DFT results

crystal & space group & case & theory & result \\
\hline
Pd$_5$Ga$_2$ & No. 62 & - & r2SCAN meta-GGA & theoretical VBM–CBM gap 0.0 eV \\
Th$_3$GeTe$_2$ & No. 70 & - & r²SCAN+rVV10 & total magnetic moment per atom 0.0 μ_B/atom \\
Hf$_2$Pd$_3$Zn & No. 99 & - & r2SCAN meta-GGA & G 57 GPa; elastic modulus (E) 152 GPa \\
orthorhombic BiSbSe$_3$ & - & neutral vacant Sb site & r²SCAN+rVV10 & total magnetic moment change ΔM upon vacancy formation 1 Bohr magnetons \\